Q: What does PBE0 give for the magnesium-lanthanum pair (Mg(Hf)–La(Hf)) in monoclinic hafnium oxide?
A: The E_bind (positive means attraction) for (La(Hf)–Mg(Hf))′′′ formed from La(Hf)′ + Mg(Hf)′′ is -0.14 eV.